Computed values

With PBEsol, we obtain for V at the Σ5 (310)[001] symmetric tilt grain boundary in fcc Cu (one solute atom per 0.81 nm²) (remark: only its sign in r2SCAN was checked against measurements) a Rice-Wang change in the work of separation per solute atom (negative if embrittling) (solute left where the cleavage finds it) of 0.91 eV.
With RPBE//r2SCAN+rVV10, we obtain for the reaction F(g) → F(surface) on iridium (100) surface, bare before adsorption, with 13.6 × 10¹⁴ F atoms/cm² adsorbed (surface unit cell of 1.18 nm²) (remark: r2SCAN+rVV10 missed its lab check) a mean reaction energy (from zero up to this coverage) of -3.15 eV.
With r²SCAN, we obtain for Co on Ti's site in tetragonal SrTiO3 (space group I4/mcm) (net spin 4 μB at charge -1 and 3 μB at charge -2) (remark: the spin is unsure; a lower electronic state was found; depends on the cell's size; may include a distortion of the host itself; such energies were too low in their lab check) a vertical emission energy if radiative (electron capture at charge -1) of 0.17 eV, a vertical photoionization energy (electron release from charge -2) of 1.66 eV, a vertical emission energy if radiative (hole capture at charge -2) of 0.64 eV and a vertical photoionization energy (hole release from charge -1) of 2.13 eV.
Calculations on the elementary step SiH<sub>3</sub>CH<sub>3</sub>* → CH<sub>3</sub>* + SiH<sub>3</sub>* on CoSi(100) (Co/Si termination) precovered with 3.4 CH<sub>2</sub>CHCH<sub>2</sub> per nm² (1.17 nm² surface supercell) with harmonic transition-state theory on r2SCAN+rVV10//rev-vdW-DF2 (remark: the same calculation in rev-vdW-DF2 missed its lab check on clean surfaces' barriers; the layer rearranges into a higher form than its reference, and a lower one may exist; the slab's lower magnetic state isn't used) yield a log10 of the forward rate constant in s⁻¹ (200 °C) of 0.5, a log10 of the forward rate constant in s⁻¹ (300 °C) of 2.5, a log10 of the forward rate constant in s⁻¹ (400 °C) of 3.9, a log10 of the backward rate constant in s⁻¹ (300 °C, per site at unit coverages) of 4.9 and a log10 of the reaction probability per collision from the gas (300 °C, if the layer doesn't block it) of -6.6.
Calculations on the reaction Na-O + NH3 → Na-NH2 + H-O of one molecule with one Na-O bond in amorphous phase of Na<sub>2</sub>Si<sub>2</sub>O<sub>5</sub> (at one 2.2 Å bond picked for a low transition state and for a low product, with the attacked Na bonded to 3 O, and the leaving O to 1 Si and 2 Na at angles of 87° and 145° to the bond, with the molecule beside it, before it reacts) with r2SCAN+rVV10 (remark: a learned potential made the glass; other bonds change too) yield a Bader charge of the attacked Na of 0.89 e, a Bader charge of the leaving O of -1.59 e, a Bader charge of the molecule's N of -1.37 e and a Bader charge of the transferred H of 0.49 e.
Calculations on C on O's site next to N on O's site in α-Al2O3 (space group R-3c) (charge 0, C1 symmetry, local vibrational mode: the only one) with HSE06 at r2SCAN's lattice (remark: its lab check passed, but had no case like this) yield a harmonic wavenumber of 969 cm-1.
With rev-vdW-DF2//r2SCAN+rVV10, we obtain for the reaction AlCl2* → AlCl* + Cl* (decomposition of an adsorbed fragment; the group's Cl moves to a surface Si atom that is two bonds from its site, and its Al atom bonds to a surface Si atom that is bonded to its site) at the two atoms of one dimer (Si-AlCl2 and Si-Cl) on otherwise clean Si<sub>0.5</sub>Ge<sub>0.5</sub>(001)-(2×1) coherently strained to Si (−2.0% strain) (surface cell area 2.36 nm²) (remark: r2SCAN+rVV10 missed its lab check on barriers; one random arrangement of the alloy; the surface rearranged as it relaxed) an activation barrier of 0.11 eV and a reverse barrier of 0.00 eV.
With HSE06, we obtain for the Al-Al pair (Al<sub>Si</sub>–Al<sub>Si</sub>) in 4H-silicon carbide (most favourable atomic arrangement for each defect charge) (remark: the spin is unsure; its two charges lie on unlike sites or axes; not checked against measurements) a transition level above the valence band top at a hydrostatic volume change of -1.5% (0/-1) of 0.248 eV, a transition level above the valence band top at a hydrostatic volume change of +1.5% (0/-1) of 0.243 eV, a transition level above the valence band top at -2% biaxial strain in the (001) plane (0/-1) of 0.257 eV, a transition level above the valence band top at -1% strain under uniaxial stress along [100] in the most favourable orientation (0/-1) of 0.142 eV and a transition level above the valence band top at +1% strain under uniaxial stress along [100] in the most favourable orientation (0/-1) of 0.174 eV.
Calculations on a Hg-for-Al substitution (Hg<sub>Al</sub>) in wurtzite aluminum nitride (space group P6<sub>3</sub>mc) (charge +1, spin 1, about Cs symmetry, nucleus: N with 3 Al at 1.89 to 1.92 Å and 1 Hg at 2.26 Å, with the most spin, mean of 2 alike) with HSE06 yield a principal ¹⁴N hyperfine value (smallest in size) of -5.61 MHz, a principal ¹⁴N hyperfine value (middle in size) of -6.42 MHz, a principal ¹⁴N hyperfine value (largest in size) of 33.4 MHz and a core-polarization part of the isotropic ¹⁴N hyperfine coupling of -13.5 MHz.
Calculations on a 6-atom Re cluster on bare RuAl(110) (lowest form found, unreacted with the surface) with r2SCAN+rVV10 (remark: this method missed its lab check; the program warned about an electronic state; the slab's magnetism may be an artefact) yield a binding energy per atom against isolated adatoms (positive if bound) of 0.88 eV, an energy to detach one atom as an isolated adatom of 1.39 eV, an energy per atom relative to the bulk metal of 1.45 eV, a binding energy per atom against free atoms (positive if bound) of 6.51 eV, an energy to split into adsorbed clusters of 4 and 2 atoms of 1.57 eV and an energy to split into adsorbed clusters of 3 and 3 atoms of 2.56 eV.
Calculations on the Ta-Al pair (Ta<sub>Hf</sub>–Al<sub>Hf</sub>) in monoclinic hafnium dioxide (space group P2<sub>1</sub>/c) (charge +1, spin 1/2, about C1 symmetry, nucleus: O with 1 Al at 2.08 Å and 2 Hf at 2.28 to 2.31 Å, with the most spin) with HSE06 (remark: a lower, rearranged state exists) yield a net p spin on the atom (in its PAW sphere) of 0.691 electrons.
With rev-vdW-DF2, we obtain for an ordered monolayer of the carboxylic acid C12H24O3 (R-COOH → RCOO* + ½ H2, R = 11-hydroxyundecyl) on bare Ni(111) (3.85 molecules per nm², 1 per cell) a number of gauche bonds in the tails of 0 per cell, a mean number of bonds to the surface of 2 per molecule and a mean bond length from the molecule's O to the surface's Ni of 1.94 Å.
Calculations on the vacancy-P pair (V<sub>N</sub>–P<sub>N</sub>) in wurtzite gallium(III) nitride (space group P6<sub>3</sub>mc) (Cs-symmetric defect, net charge +3) with r²SCAN yield a mean distance from P to 4 Ga neighbours (for the defect's P) of 2.216 Å and a net spin moment of 0 μB.
With r²SCAN, we obtain for the Sn–vacancy pair moving on the Ge sublattice in rutile germanium oxide (path: the lowest for long-range travel along one line, charge -4) (remark: not checked against measurements) a migration barrier of 2.98 eV.
With r2SCAN+rVV10, we obtain for one triplet O2 molecule in amorphous phase of GeSe<sub>2</sub> (static structure, most stable location in one simulation box, center-to-nearest-atom distance in undisturbed glass: 3.32 Å, shortest contact: O···Se 3.17 Å) (remark: a learned potential made the glass; the search can miss sites where the gas takes an electron or reacts) a harmonic wavenumber of the guest with the glass held still (highest mode) of 1560 cm-1, a harmonic wavenumber of the guest with the glass held still (2nd highest mode) of 110 cm-1, a harmonic wavenumber of the guest with the glass held still (3rd highest mode) of 100 cm-1, a harmonic wavenumber of the guest with the glass held still (4th highest mode) of 70 cm-1, a harmonic wavenumber of the guest with the glass held still (5th highest mode) of 60 cm-1 and a harmonic wavenumber of the guest with the glass held still (6th highest mode) of 40 cm-1.
Calculations on anatase-phase TiO<sub>2</sub> (space group I41/amd) with 0.781% of the O atoms replaced by H (4.6×10²⁰ cm⁻³) (neutral dopants in a periodic supercell, undoped r2SCAN lattice parameters, without SOC) with r²SCAN (remark: not checked against measurements) yield a Fermi level above the conduction band edge (undoped host with as many electrons in jellium) of 0.212 eV.